DFT results

an NbOI2-type monolayer of NbOI2 (at -1% biaxial strain, relaxed from a polar start) was studied in DFT-PBEsol (remark: the same calculation in r2SCAN+rVV10 missed its lab check; it has no polar well), where its chain-axis polar displacement of the metal ions equals 0.000 Å.